First-principles data

compound & space group & case & theory & theoretical electronic band gap [eV] \\
\hline
Ce$_{2}$Pd$_{2}$Cd(100) surface & P4/mbm & 7.7 Å thin film & PBEsol & 0.0 \\
AuAg$_{4}$In(11$\bar{2}$0) surface & P3m1 & 5.9 Å thin film & r2SCAN & 0.0 \\
Ti$_{5}$WRu$_{4}$(101) surface & P4/mmm & 9.0 Å thin film & HSE12 & 0.0 \\
MgCu2SiS2Se2 & Fmm2 & (110) surface, 8.3 Å film & HSE06 & 1.8 \\
Sn$_{2}$ZnO$_{3}$ & Pmn2$_{1}$ & - & DD-RSH-CAM & 2.3 \\
Co$_{2}$PtNi$_{2}$(110) surface & I4/mmm & 3.6 Å thin film & HSE03 & 0.0 \\
TiNiAl$_{6}$(010) surface & C2/m & 3.9 Å thin film & r2SCAN & 0.0 \\
Ta$_{2}$NbW$_{5}$(100) surface & I4/mmm & 4.5 Å thin film & HSE12s & 0.0 \\